Calculated properties

r2SCAN+U gives Cr₃CuO₈ [No. 12] (at 600 K) a median phonon MFP for thermal transport of 3.2 nm, a v_median of heat-carrying phonons of 2.9 km s⁻¹ and a median τ_ph (heat carriers) of 1.1 ps.

HSE06 predicts that CsF₃Fe [No. 15] has a high-frequency relative permittivity of 2.45, a real part of the refractive index of 1.57, a linear birefringence of 0.007, a below-bandgap Fresnel reflectance of 0.049 and an electronic polarizability of 6.36 Å³ per formula unit.

r2SCAN predicts that AgCuF6 [R-3] has an rms thermal displacement of Ag atoms parallel to c at 298 K of 0.071 Å, a root mean square atomic displacement (Ag, ⊥ c, 298 K) of 0.076 Å, an rms thermal displacement of Cu atoms parallel to c at 298 K of 0.071 Å, a root mean square atomic displacement (Cu, ⊥ c, 298 K) of 0.076 Å, an rms thermal displacement of F atoms parallel to c at 298 K of 0.113 Å and a root mean square atomic displacement (F, ⊥ c, 298 K) of 0.109 Å.

HSE06 + spin-orbit coupling predicts that tungsten aluminum boride MAB phase has a carrier concentration n = p in the undoped material at 300 K of 1.3e+21 per cm³, a carrier concentration n = p in the undoped material at 600 K of 1.4e+21 per cm³ and a carrier concentration n = p in the undoped material at 900 K of 1.5e+21 per cm³.